First-principles data

compound	space group	case	theory	remark	substitution energy E_sub [eV]
CHf2N2Ti	P3m1	point defect Si_C, 1 in 4	DFT (LDA)	doubtful: it includes the strain energy of another functional's geometry	3.68
ordered CoSi0.25Ge0.75	R3	point defect Sb_Si, 1 in 4	PW91	doubtful: it includes the strain energy of another functional's geometry	1.73